We ran PBEsol on LaRu$_2$In$_2$B [P4/mmm] and found that its minimum optical phonon frequency ω$_{min}$ at the Γ point (imaginary modes negative) is 65.01 cm⁻¹, its phonon-induced electrical resistivity parallel to the basal plane at room temperature is 38.69 μΩ cm, its phonon-limited resistivity along the c axis at room temperature is 26.53 μΩ cm, its λ is 0.186 and its electronic mean free path ℓ at room temperature is 9.332 nm.
We ran r2SCAN on CsNdO2 [R-3m] and found that its minimum optical phonon frequency ω$_{min}$ at the Γ point (imaginary modes negative) is 46.30 cm⁻¹.
We ran PBEsol on Li3CeBi2 [P-3m1] (-0.75% biaxial strain in the (10-10) plane) and found that its minimum optical phonon frequency ω$_{min}$ at the Γ point (imaginary modes negative) is 66.03 cm⁻¹.
We ran SevenNet-0 (machine-learned potential) on NiCu3Al2 [Cmmm] and found that its minimum optical phonon frequency ω$_{min}$ at the Γ point (imaginary modes negative) is 113.2 cm⁻¹.
We ran PBEsol on SnSi$_5$ [I$\bar{4}$m2] and found that its minimum optical phonon frequency ω$_{min}$ at the Γ point (imaginary modes negative) is 79.67 cm⁻¹, its average κ$_L$ at room temperature is 38.58 W/(m K), its phonon thermal conductivity κ$_{ph}$ in the plane normal to c at room temperature is 44.95 W/(m K) and its κ$_l$,avg (300 K, no isotope scattering) is 41.65 W/(m K).
When La$_2$AuCu [Fm$\bar{3}$m] is calculated with HSE06, the minimum optical phonon frequency ω$_{min}$ at the Γ point (imaginary modes negative) is 49.72 cm⁻¹.
When BaAs$_2$N [C2/m] is calculated with PBEsol, the minimum optical phonon frequency ω$_{min}$ at the Γ point (imaginary modes negative) is 64.06 cm⁻¹.
When Zn$_5$S$_3$Te$_2$ [Imm2] is calculated with r2SCAN, the minimum optical phonon frequency ω$_{min}$ at the Γ point (imaginary modes negative) is 51.65 cm⁻¹, the average κ$_L$ at room temperature is 9.378 W/(m K) and the κ$_l$,avg (300 K, no isotope scattering) is 9.766 W/(m K).